Compound, Space group, Case, Functional, Remark, Result
Fe2B2O5, P-1, "neutral Fe-on-B antisite (site 1 of 2), 36-atom cell, from the pure elements", r2SCAN, doubtful: it includes the strain energy of another functional's geometry, defect formation energy 4.07 eV
monoclinic Ga6AlP5As2, Cm, "neutral vacancy on the phosphorus sublattice (VP) (site 5 of 5), 42-atom cell, chemical potentials of the pure elements", r2SCAN+D3(BJ)-ATM, -, defect formation energy 4.31 eV
tetragonal Ba4Zr3O10, I4/mmm, "oxygen-site phosphorus (PO) (site 3 of 4), substitution level 1/20", HSE06, doubtful, net spin moment of the cell 1 μB; largest spin moment on one atom 0.621 μB
tetragonal PoSe, P4/mmm, -, r2SCAN, -, density of states within about 0.4 eV of the Fermi level 0.609 states/eV per atom
RhCo2Ni3Al6, P4mm, "Ir substituting for Rh, 1 in 4", PBEsol, -, density of states within about 0.4 eV of the Fermi level 0.459 states/eV per atom; spin polarisation near the Fermi level 2.84 %; largest spin moment on one atom 0.170 μB
Ge3Si4C3, Cm, -, OFR2, doubtful: it includes the strain energy of another functional's geometry, energy of formation 0.22 eV/atom
rhombohedral Sc4Au2CuGa, R-3m, "(11-20)-oriented surface, slab thickness = 7.0 Å", HSE06, -, work function 3.80 eV
CaMgSc2Zn4, R-3m, -, SevenNet-0 (machine-learned potential), -, shear modulus (Hill average) 19.80 GPa; Young's modulus (Hill average) 53.49 GPa; elastic constant C11 95.82 GPa; elastic constant C12 52.03 GPa; elastic constant C13 45.84 GPa; elastic constant C33 69.66 GPa
rhombohedral La4AuAg2In, R-3m, "indium-site tin (SnIn), substitution level 1/4", r2SCAN, -, lattice constant a 5.432 Å; lattice constant c 26.52 Å; mean distance from the doped site to its 14 nearest neighbours 3.554 Å; change in volume per atom -0.045 %
orthorhombic Y3Sn7, Cmmm, "(100)-oriented surface, slab thickness = 6.5 Å", r2SCAN+rVV10, -, work function 3.96 eV
Heusler VNi2Al, -, "nickel-site cobalt (Co_Ni), substitution level 1/16", r2SCAN, doubtful, net spin moment of the cell 1.417 μB
hexagonal Ni5Cu, P-6m2, "(11-20)-oriented surface, slab thickness = 3.7 Å", HSE06, "doubtful: the cells may be in different spin or electronic states, so their differences needn't come from the stated change", work function 4.33 eV